Calculations on MoOF$_{2}$* → MoF$_{2}$* + O* on Mo(110) with optB88-vdW//rev-vdW-DF2 (remark: the same calculation in rev-vdW-DF2 missed its lab check; the saddle has no imaginary mode on a rigid slab; the barrier may be too low, as DFT didn't follow the whole path) yield a barrier height from the adsorbed reactant to the transition state of 0.22 eV.

Calculations on I⁺ fragment ion production via e⁻ + CH$_{2}$BrI → CH$_{2}$Br + I⁺ + 2e⁻ in the gas phase with PBE0-D3(BJ)//ωB97X-D3(BJ) yield a thermochemical threshold at 0 K of 12.48 eV.

With r2SCAN+rVV10, we obtain for layered hexagonal Al$_{0.67}$Sc$_{0.33}$N doped with 16.7 cat% B, held flat (clamped to the wurtzite phase's (0001) plane at +3% biaxial strain, one quasi-random Al24Sc16B8N48 cell) a CN_eff(N) of 2.7 and an average bond length l$_{av}$ of N of 1.759 Å.

Calculations on an isolated pair of neutral W and Pb atoms (lowest electronic state found, relative to the separate atoms) with scalar-relativistic Hartree-Fock (remark: not checked against measurements) yield an interaction energy at a separation of 1 Å of 355.0 eV and an interaction energy at a separation of 1.1 Å of 230.0 eV.